Compound & Symmetry & Case & Functional & Remark & Result \\
\hline
Pt$_{6}$VTi & P4/mmm & Fe substituting for vanadium (Fe$_{V}$), substitution level 1/4 & mBEEF & - & density of states within about 0.4 eV of the Fermi energy 0.661 states/eV per atom; spin polarization around the Fermi energy 21.00 %; net μ$_{spin}$ per cell 9.729 μ_B; highest spin magnetic moment among all atomic sites 3.612 μ_B \\
La6NO5 & C2/m & (010) surface, 10.9 Å film & r2SCAN+rVV10 & - & vacuum work function 2.9 eV \\
Zn$_{4}$SSe$_{3}$ & P$\bar{4}$3m & Sb substituting for S (Sb$_{S}$), substitution level 1/4 & r2SCAN+rVV10 & - & ΔE$_{sub}$ 3.2 eV \\
Pt$_{4}$Co & C2/m & Al substituting for Pt (Al$_{Pt}$), substitution level 1/24 & r2SCAN & - & density of states within about 0.4 eV of the Fermi energy 0.911 states/eV per atom; spin polarization around the Fermi energy -27.59 %; net μ$_{spin}$ per cell 19.34 μ_B; highest spin magnetic moment among all atomic sites 2.240 μ_B \\
NbZr$_{5}$Hf$_{2}$N$_{8}$ & P2/m & neutral N vacancy (V$_{N}$) (next to 2 Hf and 4 Zr), vs. pure elements, 32 atoms/cell & PET-OMat-S (machine-learned potential) & - & energy of formation 3.5 eV \\
SnMgSr & Pnma & - & r2SCAN & - & ΔE$_{f}$ -0.7 eV atom⁻¹ \\
(10$\bar{1}$0) NiCo$_{5}$Fe$_{6}$ surface & P$\bar{3}$m1 & 3.4 Å thin film & HSE06 & doubtful: it includes the strain energy of another functional's geometry & surface energy σ 2.6 J m⁻² \\
AgMg$_{2}$F$_{5}$ & Cmcm & - & LDA & - & computed largest E$_{g}$ near the Fermi energy 1.976 eV; computed highest occupied to lowest unoccupied eigenvalue gap 1.976 eV \\
(100) NaBGeO$_{4}$ surface & I$\bar{4}$ & 9.6 Å thin film & LAK & - & computed smallest direct gap 2.695 eV \\
CoGa2 & P4/mmm & - & PET-OMat-S (machine-learned potential) & - & ΔE$_{f}$ -0.3 eV atom⁻¹ \\
Zr6AuSn2 & P31m & - & HSE12s & - & density of states within about 0.4 eV of the Fermi energy 0.730 states/eV per atom \\
Sr2Pt2InSn3 & Cm & (010) surface, 8.9 Å film & r2SCAN & - & surface energy σ 0.9 J m⁻² \\
(010) Al$_{4}$InP$_{2}$As$_{3}$ surface & Cm & 4.0 Å thin film & HSE06 & - & computed smallest direct gap 2.867 eV \\
τ-AlMn & - & - & MACE-MPA-0 (machine-learned potential) & doubtful: it relaxed to a cell whose proportions differ from the given one's by over 8% & mean atomic volume 13 Å³/atom \\
Pd$_{2}$Si & P31m & Na substituting for Si (Na$_{Si}$) (site 2 of 2), substitution level 1/9 & revTPSS & doubtful: it includes the strain energy of another functional's geometry & ΔE$_{sub}$ 2.6 eV \\
SnGe6Si & Cm & - & GFN1-xTB (tight binding) & - & density of states within about 0.4 eV of the Fermi energy 0.092 states/eV per atom \\
InPt$_{2}$Ti$_{2}$Sb & I$\bar{4}$2d & neutral antisite Ti on the Pt sublattice (Ti$_{Pt}$), supercell of 24 atoms & HLE16 & - & net μ$_{spin}$ per cell 6 μ_B; highest spin magnetic moment among all atomic sites 2.095 μ_B \\
(100) Bi$_{2}$RhCa surface & P4/nmm & 9.0 Å thin film & HSE06 & - & computed E$_{g}$ 0.0 eV \\
VZr$_{3}$O & Cmcm & - & PBEsol+DMFT & - & maximum long-time d-shell magnetic moment in the paramagnetic phase 1.372 μ_B; maximum instantaneous local moment of a d shell 2.296 μ_B; quasiparticle mass renormalisation 1.956 \\
(010) HgSn$_{5}$Se$_{6}$ surface & C2/m & 6.3 Å thin film & PET-OMat-S (machine-learned potential) & - & surface energy σ 0.4 J m⁻² \\
Y$_{5}$LaAs$_{6}$ & C2/m & - & r2SCAN & - & cell parameter a 7.215 Å; unit cell dimension b 12.50 Å; cell parameter along the c axis 7.215 Å; density 5.594 g/cm3; average nearest-neighbor distance 2.910 Å; β angle of the conventional unit cell 109.5 deg \\
CuPtPS$_{2}$ & Cmc2$_{1}$ & neutral Ar in an interstitial position (Ar$_{i}$), supercell of 30 atoms & HSE06 & - & computed largest E$_{g}$ near the Fermi energy 0.845 eV; computed highest occupied to lowest unoccupied eigenvalue gap 0.845 eV \\
Pb8S5Se3 & P1 & - & HSE06 & - & computed largest E$_{g}$ near the Fermi energy 0.816 eV; computed highest occupied to lowest unoccupied eigenvalue gap 0.816 eV \\
Cu2ZnSiS4 & Pmn21 & W substituting for Si, 1 in 4 & r2SCAN & - & ΔE$_{sub}$ 2.0 eV \\